Calculated properties

WC gives white tin (Sn) (under uniaxial strain of +2.4% in the [001] direction, other dimensions fixed) a density of states N(E) averaged over approximately EF ± 0.2 eV of 0.483 states/eV per atom and a ⟨vF⟩ of 12.38 10⁵ m/s.
PBEsol gives NbNi2Al5 (space group I4/mmm) a density of states N(E) averaged over approximately EF ± 0.2 eV of 0.298 states/eV per atom, a Voigt–Reuss–Hill shear modulus of 91.53 GPa, a Young's modulus (Voigt–Reuss–Hill average) of 227.0 GPa, a C11 of 263.3 GPa, a C12 of 71.59 GPa and a C13 of 100.7 GPa.
PBEsol gives PtSi4 (space group Ccce) a density of states N(E) averaged over approximately EF ± 0.2 eV of 0.119 states/eV per atom.
AM05 predicts that AgAl2Se4 (space group P-42m) has a density of states N(E) averaged over approximately EF ± 0.2 eV of 0.502 states/eV per atom.
OFR2 gives Y4CuZn (space group P4/mmm) (lattice fixed to that of Y4AgZn) a density of states N(E) averaged over approximately EF ± 0.2 eV of 1.269 states/eV per atom.
HSE06 predicts that Pb3Se4 (space group C2/m) (lattice fixed to that of Sn3Se4) has a density of states N(E) averaged over approximately EF ± 0.2 eV of 0.353 states/eV per atom.
vdW-DF3-opt1 gives VAs2 (space group I4/mmm) a density of states N(E) averaged over approximately EF ± 0.2 eV of 0.651 states/eV per atom, a ⟨vF⟩ of 5.442 10⁵ m/s, a Voigt–Reuss–Hill shear modulus of 44.05 GPa, a Young's modulus (Voigt–Reuss–Hill average) of 114.3 GPa, a C11 of 242.4 GPa and a C12 of 73.62 GPa.
PBEsol+U predicts that SrCuAsF (space group P4/nmm) has a density of states N(E) averaged over approximately EF ± 0.2 eV of 0.363 states/eV per atom.
PBEsol+SOC predicts that Re3Pt (space group Pm-3m) has a density of states N(E) averaged over approximately EF ± 0.2 eV of 0.850 states/eV per atom.
WC predicts that L12 NbCo3 (space group Pm-3m) (+1.6% uniaxial strain along [001], other dimensions held) has a density of states N(E) averaged over approximately EF ± 0.2 eV of 1.016 states/eV per atom and a ⟨vF⟩ of 2.550 10⁵ m/s.
HSE06 gives In5PSb4 (space group Cmmm) (at p = 1 GPa) a density of states N(E) averaged over approximately EF ± 0.2 eV of 0.362 states/eV per atom.
LDA predicts that Ta2CrMn3 (space group R-3m) (spins parallel) has a density of states N(E) averaged over approximately EF ± 0.2 eV of 1.722 states/eV per atom and a largest atomic spin magnetic moment of 0.004 μ_B.
LDA predicts that WCo5PtAl (space group Amm2) has a density of states N(E) averaged over approximately EF ± 0.2 eV of 1.212 states/eV per atom, a spin polarization ratio near the Fermi energy of 3.94 % and a largest atomic spin magnetic moment of 0.437 μ_B.
MS-PBEl predicts that SrAuGa6 (space group P4/mmm) has a density of states N(E) averaged over approximately EF ± 0.2 eV of 0.272 states/eV per atom.
WC gives MoCo4Al5 (space group P4/mmm) (-3% (100) biaxial strain, out-of-plane dimension fixed) a density of states N(E) averaged over approximately EF ± 0.2 eV of 0.574 states/eV per atom.
GFN1-xTB (tight binding) gives Ge3SiC2 (space group Imm2) (at p = 5 GPa) a density of states N(E) averaged over approximately EF ± 0.2 eV of 0.320 states/eV per atom.